Calculated properties

LiOH in P4/nmm by HSE => calculated energy gap 5.8 eV
Tl4TeO5 in I4/m by r2SCAN+rVV10 => volumetric mass density 9.51 g/cm^3, energy relative to the most stable decomposition products -4 meV per atom, atomization energy per atom 3.60 eV/atom